Q: What does rev-vdW-DF2 give for the reaction MoCp(CO)2(NO)* + O* → MoCp(CO)(NO)* + CO2* on Mo(321) precovered with 10.8 O per nm² (surface cell area 1.67 nm²) (remark: the barrier may be too high, as the path starts above the reactants' lowest state; the layer rearranges into a higher form than its reference, and a lower one may exist)?
A: The r(Mo···C) of the scissile bond in the transition structure is 2.60 Å, the length of the forming C-O bond in the transition state is 1.39 Å, the imaginary frequency of the transition state (magnitude, rigid slab) is 163 cm^-1, the q$_{Bader}$(ads) at the TS is -3.31 e and the ZPE correction to the forward barrier is -0.04 eV.

Task: estimate the rev-vdW-DF2 result for the reaction MoH(Cp)* → MoH* + (Cp)* on Si-terminated Mo5Si3(110) (remark: the saddle has no imaginary mode on a rigid slab).
Answer: r(Mo···C) of the scissile bond in the transition structure 3.66 Å, q$_{Bader}$(ads) at the TS -0.55 e and ZPE correction to the forward barrier -0.08 eV